DFT results

[r²SCAN+U] orthorhombic SrNiHf2O6 (Cmcm): volume = 12.8 Å^3/atom
[r²SCAN+U+rVV10] monoclinic Nb2VO7 (P2_1/c): maximum on-site magnetic moment = 0.76 μ_B, saturation magnetisation μ_0M_s = 0.00 T, energy by which FM order is favored over the best competing order = -6 meV per magnetic atom
[r²SCAN+rVV10] triclinic SnS3 (P-1): volume = 24.9 Å^3/atom
[r²SCAN+rVV10] MoS3 (P-1): density ρ = 3.85 g cm⁻³, energy above the lowest-energy combination of other phases = 9 meV per atom, cohesive energy = 4.54 eV atom⁻¹